Calculated properties

1. amorphous SiO₂ with a surface concentration of 1.4 free –OH sites/nm², etch step (*O)2SiF2 + HF(g) → (*O)SiF3 + *OH (HF breaking the Si-O back bond, with a neighbouring group of the surface as the proton's relay; once the site has reacted with 1 HF), Si site, starting coordination 2 F (1.58, 1.58 Å) + 2 O (1.59, 1.60 Å), rupture of the 1.60 Å bond, lateral cell area 1.45 nm²: transition-state theory on HSE06-D3(BJ)//r²SCAN+rVV10 (remark: r2SCAN+rVV10 missed its lab check on barriers; one patch of a glass that a learned potential made; one site of one small amorphous model; other bonds change too; the surface is metastable, as it has a lower form) log10 of the rate of crossing the barrier in s⁻¹ (from the gas at 1 Torr, per free site, 25 °C) -13.7, log10 of the rate of crossing the barrier in s⁻¹ (from the gas at 1 Torr, per free site, 250 °C) -6.5, log10 of the rate of crossing the barrier in s⁻¹ (from the gas at 1 Torr, per free site, 600 °C) -2.5, log10 of the rate constant of crossing the barrier in s⁻¹ (from the adsorbed state, 25 °C) -10.0, log10 of the rate constant of crossing the barrier in s⁻¹ (from the adsorbed state, 250 °C) -0.3, log10 of the rate constant of crossing the barrier in s⁻¹ (from the adsorbed state, 600 °C) 4.9
2. H/Si(001)-(2×1), H-covered everywhere but the reaction site, reaction SbH3(g) → SbH2* + H* (dissociative adsorption) at the two atoms of one dimer (bare Ge and bare Ge), 2.36 nm² simulation cell: transition-state theory on HSE06-D3(BJ)//r²SCAN+rVV10 with a ωB97M-V cluster correction (remark: r2SCAN+rVV10 missed its lab check on barriers) log10 of the rate of crossing the barrier in s⁻¹ (from the gas at 1 Torr, per free site, 400 °C) 2.6, log10 of the rate of crossing the barrier in s⁻¹ (from the gas at 1 Torr, per free site, 600 °C) 2.5, log10 of the rate of crossing the barrier in s⁻¹ (from the gas at 1 Torr, per free site, 800 °C) 2.5, log10 of the rate of crossing the barrier in s⁻¹ (from the gas at 1 Torr, per free site, 1000 °C) 2.5, log10 of the rate constant of crossing the barrier in s⁻¹ (from the adsorbed state, 400 °C) 6.8, log10 of the rate constant of crossing the barrier in s⁻¹ (from the adsorbed state, 600 °C) 8.0
3. H-covered Si(111) with one adatom bound to each topmost Si, etch step (*Si)Ge(OH)3 + HCl(g) → *SiH + GeCl(OH)3(g) (HCl breaking the last Ge-Si back bond), lateral cell size: 1.15 nm²: transition-state theory on r²SCAN+rVV10 (remark: this method missed its lab check on barriers) log10 of the rate of crossing the barrier in s⁻¹ (from the gas at 1 Torr, per free site, 25 °C) -18.3, log10 of the rate of crossing the barrier in s⁻¹ (from the gas at 1 Torr, per free site, 250 °C) -9.8, log10 of the rate of crossing the barrier in s⁻¹ (from the gas at 1 Torr, per free site, 600 °C) -5.2, log10 of the rate constant of crossing the barrier in s⁻¹ (from the adsorbed state, 25 °C) -15.1, log10 of the rate constant of crossing the barrier in s⁻¹ (from the adsorbed state, 250 °C) -3.6, log10 of the rate constant of crossing the barrier in s⁻¹ (from the adsorbed state, 600 °C) 2.6
4. otherwise H-covered 4H-SiC(0001) with bilayer steps, reaction C2H4(g) → C2H4* (addition to dangling bonds; one C atom bonds to the bare site) at a bare C atom at a step's edge, a neighbouring C bears H, 2.62 nm² cell: transition-state theory on RPBE//r²SCAN+rVV10 (remark: r2SCAN+rVV10 missed its lab check on barriers) log10 of the rate of crossing the barrier in s⁻¹ (from the gas at 1 Torr, per free site, 1100 °C) -0.5, log10 of the rate of crossing the barrier in s⁻¹ (from the gas at 1 Torr, per free site, 1350 °C) 0.0, log10 of the rate of crossing the barrier in s⁻¹ (from the gas at 1 Torr, per free site, 1600 °C) 0.4
5. GaN(0001) surface with spectator H adatoms away from the reaction site, reaction GaCH3(g) + NH2* → NH(GaH(CH3))* (insertion in a surface bond) at a surface Ga atom, θ_H = 0.75 ML, neighbouring Ga site occupied by H, cell area 1.05 nm²: transition-state theory on ωB97M-V//r²SCAN+rVV10 (remark: not checked against measurements; a higher saddle may lie on the way; the surface rearranged as it relaxed) log10 of the rate of crossing the barrier in s⁻¹ (from the gas at 1 Torr, per free site, 1100 °C) 1.6, log10 of the rate constant of crossing the barrier in s⁻¹ (from the adsorbed state, 700 °C) -1.4, log10 of the rate constant of crossing the barrier in s⁻¹ (from the adsorbed state, 900 °C) 1.0, log10 of the rate constant of crossing the barrier in s⁻¹ (from the adsorbed state, 1100 °C) 2.7
6. H/Ge(001)-(2×1), H-covered everywhere but the reaction site, reaction SiH2Cl2(g) → SiHCl2* + H* (dissociative adsorption) at the two atoms of one dimer (bare Ge and bare Ge), 2.56 nm² simulation cell: transition-state theory on HSE06-D3(BJ)//r²SCAN+rVV10 with a ωB97M-V cluster correction (remark: r2SCAN+rVV10 missed its lab check on barriers) log10 of the rate of crossing the barrier in s⁻¹ (from the gas at 1 Torr, per free site, 300 °C) -0.8, log10 of the rate of crossing the barrier in s⁻¹ (from the gas at 1 Torr, per free site, 400 °C) -0.5, log10 of the rate of crossing the barrier in s⁻¹ (from the gas at 1 Torr, per free site, 500 °C) -0.2, log10 of the rate constant of crossing the barrier in s⁻¹ (from the adsorbed state, 300 °C) 5.4, log10 of the rate constant of crossing the barrier in s⁻¹ (from the adsorbed state, 400 °C) 6.3, log10 of the rate constant of crossing the barrier in s⁻¹ (from the adsorbed state, 500 °C) 7.0